Computed values

Q: What does ωB97M-V/SMD//B3LYP-D4 give for the third intermediate in the aqueous cleavage of the Ge-N bond of GeF3-NHGe(OH)3 (a cluster model of the oxidised surface of a nitride of Ge) by HCl (3 further explicit waters, etchant at 1 mol/L, its parts already together, associative path; at this point: adduct)?
A: The Wiberg bond order (WBO) of the germanium–nitrogen bond to the leaving group is 0.48, the IAO atomic charge at the Ge centre is 1.66 e and the charge of the departing N atom in the intrinsic atomic orbital basis is -0.89 e.

Task: estimate the ωB97M-V/SMD//B3LYP-D4 result for the fourth transition state in the aqueous cleavage of the Ge-N bond of GeF3-NH2 (a cluster model of the oxidised surface of a nitride of Ge) by HF with H3O⁺ (3 further explicit waters, etchant at 1 mol/L, its parts already together, associative path; at this point: Ge-N breaks and H transfer).
Answer: Wiberg bond order (WBO) of the germanium–nitrogen bond to the leaving group 0.14, IAO atomic charge at the Ge centre 1.91 e and charge of the departing N atom in the intrinsic atomic orbital basis -0.83 e

Q: What does ωB97M-V/SMD//B3LYP-D4 give for the third transition state in the aqueous cleavage of the Ge-N bond of GeF3-NHGe(OH)3 (a cluster model of the oxidised surface of a nitride of Ge) by F⁻ (3 further explicit waters, etchant at 1 mol/L, associative path; at this point: 3 H transfers)?
A: The Wiberg bond order (WBO) of the germanium–nitrogen bond to the leaving group is 0.61, the IAO atomic charge at the Ge centre is 1.78 e and the charge of the departing N atom in the intrinsic atomic orbital basis is -1.05 e.

Q: What does ωB97M-V/SMD//B3LYP-D4 give for the fourth intermediate in the aqueous cleavage of the Ge-N bond of GeF3-NHGe(OH)3 (a cluster model of the oxidised surface of a nitride of Ge) by acid hydrolysis with H3O⁺ (3 further explicit waters, etchant at 1 mol/L, associative path; at this point: adduct)?
A: The Wiberg bond order (WBO) of the germanium–nitrogen bond to the leaving group is 0.48, the IAO atomic charge at the Ge centre is 1.81 e and the charge of the departing N atom in the intrinsic atomic orbital basis is -0.88 e.